First-principles data

compound  symmetry  method  imaginary part of the interband dielectric function at 0.5 eV  imaginary part of the interband dielectric function at 0.75 eV  imaginary part of the interband dielectric function at 1 eV  imaginary part of the interband dielectric function at 1.25 eV  imaginary part of the interband dielectric function at 1.5 eV  imaginary part of the interband dielectric function at 2 eV
InRhHf4  P4/mmm  r2SCAN  37  30  23  24  22  27